AsCa3Hg2P3 (Cm, no. 8) was studied in DFT-PBEsol, where its theoretical band gap equals 0.00 eV.
A (110) film of WRh8 (about 11 Å thick ({100} on the underlying cubic axes)) was studied in SG4, where its work function equals 4.78 eV.
Within GAM, neutral V_In (4-fold site) in BiCuIn4Se8 (R3m, no. 160) (28-atom cell) (remark: doubtful: the moment doesn't fit the electron count, so bands are partly filled on this k-mesh) is found to have a net spin moment of the cell of 0.770 μB and a largest spin moment on one atom of 0.088 μB.
Pt_Ir in AlCuIrTi (F-43m, no. 216) (1 in 8) was studied in DFT-PBEsol, where its density of states within about 0.4 eV of the Fermi level equals 0.624 states/eV per atom.
Within DFT-PBEsol, the (110) surface of Sc3Ru2Cu (P4/mmm) (6.8 Å film) is found to have a theoretical band gap of 0.00 eV.
Within optB88-vdW, Ca4RuO6 (R-3c) is found to have a net magnetic moment of 0.18 μB/atom.
The (110) surface of Mg2ZnO3 (Cmc21) (9.8 Å film) was studied in revTPSS, where its ionization energy equals 5.85 eV.
Ni3Sc2Y (P4/mmm, no. 123) was studied in PET-OMat-S (machine-learned potential), where its formation energy equals -0.45 eV/atom.
Within r2SCAN+rVV10, Zn_S in β-GaS (1 in 16) is found to have a lattice constant a of 3.599 Å, a lattice constant c of 15.12 Å, a mean distance from the doped site to its 3 nearest neighbours of 2.478 Å and a change in volume per atom of -1.572 %.
Hf3Si (I-4, no. 82) was studied in DFT-PBEsol, where its formation energy equals -0.54 eV/atom.
Neutral Pt_Si (8-fold site) in AlMg2Pt4Si3 (P-4m2, no. 115) (40-atom cell) was studied in hybrid DFT (HSE06), where its density of states within about 0.4 eV of the Fermi level equals 0.278 states/eV per atom.
Within DFT (r2SCAN), the (100) surface of Ba2Au (I4/mcm) (7.8 Å film) is found to have a work function of 2.34 eV.
MnNi3Se3Te (R3m, no. 160) was studied in MS1 (remark: doubtful: it includes the strain energy of another functional's geometry), where its formation energy equals -0.22 eV/atom.
A neutral La vacancy (8-fold site) in La2CoGe2 (C2/m) (30-atom cell) was studied in hybrid DFT (HSE06), where its density of states within about 0.4 eV of the Fermi level equals 0.564 states/eV per atom.
Within DFT-PBEsol, Fe substituting for Al in LaPtNiAl (R3m) (1 in 8) (remark: doubtful) is found to have a net spin moment of the cell of 2.643 μB.
A neutral Ge vacancy (site 2 of 4) in Sn3Ge2Si2 (P1) (28-atom cell) was studied in DFT-PBEsol (remark: doubtful: a label or description may not fit the structure that was computed), where its mean outward shift of the defect site's first shell of neighbours equals -0.545 Å.
Ag_Ru in CGa2Ru2Y (P4/mmm, no. 123) (1 in 8) was studied in DFT (r2SCAN), where its lattice constant a equals 4.115 Å, its lattice constant c equals 5.489 Å, its mean distance from the doped site to its 2 nearest neighbours equals 2.156 Å and its change in volume per atom equals 1.724 %.
the In2Mg6N (111) surface (Fm-3m, no. 225) (15.3 Å film) was studied in r2SCAN+D3(BJ)-ATM+SOC, where its work function equals 3.96 eV.
Within HISS, VNi2Zn (P4/mmm) is found to have a density of states within about 0.2 eV of the Fermi level of 0.341 states/eV per atom and a mean Fermi velocity of 5.572 10⁵ m/s.
Within PBE0-1/3, SnSiAs2S2 (P1) is found to have a theoretical band gap of 2.87 eV.
Within LAK, CaMg6Sr (P4/mmm, no. 123) (remark: doubtful: it includes the strain energy of another functional's geometry) is found to have a formation energy of -0.02 eV/atom.
Within hybrid DFT (HSE06), SrTe3 (P-42_1m, no. 113) is found to have a formation energy of -0.90 eV/atom.
Within WC, the Ge2Pt3SiTi3 (100) surface (Imm2, no. 44) (6.2 Å film) is found to have a work function of 3.98 eV.
Within EAM (force field), Au2Ni (I4/mmm, no. 139) is found to have a lowest optical phonon at the zone centre (negative if imaginary) of 75.93 cm⁻¹.
Within HISS, Th3P4-type As4Pa3 is found to have a density of states within about 0.4 eV of the Fermi level of 0.829 states/eV per atom.
I substituting for S (site 4 of 4) in 6R-TaS2 (R3m) (1 in 16) was studied in rVV10, where its density of states within about 0.4 eV of the Fermi level equals 0.590 states/eV per atom.
A (010) slab of AlO3Sc (about 8 Å thick (on the ordered crystal's own axes), with Ga for the outermost Sc) was studied in hybrid DFT (HSE06), where its theoretical smallest direct gap equals 4.741 eV.
Within DFT (r2SCAN), AgAl3Au2Sc3 (P31c, no. 159) is found to have a formation energy of -0.69 eV/atom.
InAlTe3 (R3m) was studied in optB86b-vdW (remark: doubtful: it includes the strain energy of another functional's geometry), where its formation energy equals -0.29 eV/atom.
Zr2S (Cmcm) was studied in DFT-PBEsol, where its volume equals 19.7 Å³/atom.
Sb_Pb in Na2Pb2S3 (P-1, no. 2) (1 in 10) was studied in hybrid DFT (HSE06), where its theoretical widest gap near the Fermi level equals 1.633 eV and its theoretical gap between filled and empty levels equals 0.000 eV.
Within DFT-PBEsol, a (10-10) film of Sc3As2S (about 10 Å thick ({211} on the underlying cubic axes), with Bi for the outermost Sc) is found to have a mean distance to the nearest neighbour of 2.585 Å, a height between the outermost atoms of 10.07 Å and a distance from a replaced site to the nearest atom of the rest of the film of 2.676 Å.